{"compound": "oxygen-deficient Al-doped rutile TiO₂ (2 Ti-site Al and 1 O vacancy in 16 f.u.)", "system": "lowest arrangement found, (001) film at 0% biaxial strain, space group Fmm2, the ideal rutile cell's axes a ≤ b", "method": "LDA", "remark": "not checked against measurements", "lattice constant a [Å]": 4.536, "lattice constant b [Å]": 4.536, "lattice constant c [Å]": 2.912, "volume per formula unit [Å³]": 29.96, "largest deviation of a cell angle from 90° [degrees]": 1.1}
{"compound": "Ruddlesden-Popper Sr2TiO4 with 2 Al for Ti and 1 O vacancy in 4 formula units", "system": "lowest arrangement found, stress-free, space group Cmmm, the ideal Ruddlesden-Popper cell's axes a ≤ b", "method": "r²SCAN+rVV10", "remark": "not checked against measurements", "lattice constant a [Å]": 3.854, "lattice constant b [Å]": 3.856, "lattice constant c [Å]": 12.362, "volume per formula unit [Å³]": 91.85, "mean bond angle at the anions that join octahedra [degrees]": 180.0}
{"compound": "wurtzite Al₀.₆₇Sc₀.₃₃N containing 8.33 at.% lanthanum relative to total cations", "system": "(0001) film, -1% biaxial strain, one Al₂₈Sc₁₆La₄N₄₈ SQS", "method": "LDA", "remark": "not checked against measurements", "lattice constant a [Å]": 3.275, "lattice constant c [Å]": 5.085}
{"compound": "polar orthorhombic (Pca21) HfO2 with Al on 12.5% of the cation sites and compensating vacancies on 3.12% of the O sites, with the dopants filling adjacent cation planes in turn, normal to the polar phase's c axis", "system": "stress-free, Hf28Al4O62 cell", "method": "r²SCAN+rVV10", "remark": "not checked against measurements", "lattice constant a [Å]": 5.218, "lattice constant b [Å]": 4.991, "lattice constant c [Å]": 5.015}
{"compound": "wurtzite ZnO with uncompensated vacancies on 6.25% of the O sites", "system": "stress-free, Zn48O45 cell", "method": "r2SCAN", "remark": "not checked against measurements", "lattice constant a [Å]": 3.205, "lattice constant c [Å]": 5.153}
{"compound": "polar orthorhombic (Pca21) ZrO2 with Zn on 3.12% of the cation sites and compensating vacancies on 1.56% of the O sites", "system": "(111) film at +2% biaxial strain, one quasi-random Zr31ZnO63 cell", "method": "r²SCAN+rVV10", "remark": "not checked against measurements", "lattice constant a [Å]": 5.319, "lattice constant b [Å]": 5.100, "lattice constant c [Å]": 5.122}
{"compound": "polar orthorhombic Hf₀.₅Zr₀.₅O₂ (space group 29) with a cation-site Sn fraction of 6.25%", "system": "(001) film, 0% biaxial strain, one Hf₁₅Zr₁₅Sn₂O₆₄ SQS", "method": "LDA", "remark": "not checked against measurements", "lattice constant a [Å]": 5.201, "lattice constant b [Å]": 4.996, "lattice constant c [Å]": 5.016}
{"compound": "polar orthorhombic (Pca21) Hf0.5Zr0.5O2 with Lu on 12.5% of the cation sites and Ta on 12.5% of the cation sites", "system": "stress-free, one quasi-random Hf12Zr12Lu4Ta4O64 cell", "method": "r²SCAN+rVV10", "remark": "not checked against measurements", "lattice constant a [Å]": 5.250, "lattice constant b [Å]": 5.042, "lattice constant c [Å]": 5.069}